formula & space group & case & theory & shortest distance between the two Ir atoms [Å] \\
\hline
Cu7IrAl8O16 & C2/m & intermediate pair & r²SCAN & 4.823 \\
IrPt11Ag4 & Ama2 & distant dopant pair & r²SCAN & 4.846 \\